We ran PET-OMat-S (machine-learned potential) on Al3 Rh1 S6 (No. 148) and found that its bulk modulus K is 85 GPa.